formula  symmetry  system  functional  surface energy [J/m2]
orthorhombic Cu$_{2}$GeSTe$_{2}$  Imm2, no. 44  (010) surface  r²SCAN  0.3